Task: estimate the LC-ωPBE result for a C dangling bond (backed by three Si) near the interface of Al2O3 on 4H-SiC(0001) (1.0 Å into the 4H-SiC from interface 2, the C face, (000-1), of 4H-SiC against Al2O3, total charge 0, reaction: among the atoms of C• + H2, a step that breaks C-H and Al-H and forms C-H, Al-H and Al-H) (remark: one path at one site in one model; a more direct path may be much lower; the dangling bond's spin starts on another atom; an end point may not be fully relaxed; more than one step, with one saddle converged; the same calculation in HSE06 missed its lab check).
Answer: reverse barrier 0.72 eV

Q: What does RPBE give for an unsaturated bond on a Ge atom bonded to three O atoms, close to the interface of GeO2 on Ge(001) (3.7 Å into the amorphous GeO2 from interface 2, total charge 0, reaction: Ge• + NH3 → Ge-NH2 + H) (remark: one path at one site in one model; the bonds that change differ from those named; an end point may not be fully relaxed; the end is hardly a minimum; the products have a lower arrangement; no saddle lies above both ends; not checked against measurements)?
A: The reverse barrier is 0.00 eV.

Task: estimate the RPBE result for regular Zn-O bond near the a-Al2O3/a-InGaZn4O7 interface (0.2 Å into the amorphous Al2O3 from interface 1, total charge 0, reaction: among the atoms of Zn-O + HF, a step that breaks Zn-O, O-H, O-Al, Al-O, Al-O, Al-O, Al-O and F-H and forms Ga-O, O-Al, O-Al, O-Al, Al-O, Al-F, Al-O, Al-O, Al-O, Al-F, Al-O and O-H) (remark: one path at one site in one model; a more direct path may be much lower; an end point may not be fully relaxed; more than one step, with one saddle converged; the products have a lower arrangement; not checked against measurements).
Answer: reverse barrier 0.71 eV

Q: What does hybrid DFT (HSE06) give for a Si dangling bond (backed by three Si, a centre of the Pb family) near the interface of SiO2 on Si(001) (model 2) (1.2 Å into the Si from interface 2, total charge 0, reaction: Si-H + H′2 → Si-H′ + HH′) (remark: one path at one site in one model; this method missed its lab check)?
A: The reverse barrier is 2.51 eV.